Calculated properties

1. low-density a-InGaZnO4 (ρ = 4.75 g/cm³), O atom (bonded to 1 In, 1 Ga and 1 Zn; 3.17 Å from the defect) at an O vacancy holding two H (charge +2; as one H on metal and a hydroxyl; the missing O was bonded to 2 In and 1 Ga; nearest metals Ga at 1.7 Å, In at 2.0 Å, In at 2.4 Å, Ga at 3.3 Å and Zn at 3.8 Å): HSE06 on r2SCAN geometries (remark: such values missed their lab check; a learned potential made the glass) quadrupole coupling C_Q of ¹⁷O 5.17 MHz